oxygen vacancy (V_O) close to the interface of ZnO(11-20) with amorphous Al2O3, 0.6 Å from interface 2 on the ZnO side, at a site with 1 Al and 3 Zn nearest neighbours | TASK (remark: one site in one model; the same calculation in HSE06 missed its lab check) | thermodynamic charge transition level ε(+2/0) referenced to the ZnO valence band maximum 1.67 eV